PBEsol predicts that Al diffusion along the Σ11 (113)[1-10] symmetric tilt grain boundary in bcc Mo (remark: the same calculation in r2SCAN missed its lab check) has an activation energy for migration of the Al–vacancy pair on Mo sites along [1-10] of 1.62 eV, an activation energy for migration of the Al–vacancy pair on Mo sites along [33-2] of 1.82 eV, an Al interstitial/interstitialcy migration energy, [1-10] direction of 0.90 eV and an Al interstitial/interstitialcy migration energy, [33-2] direction of 1.92 eV.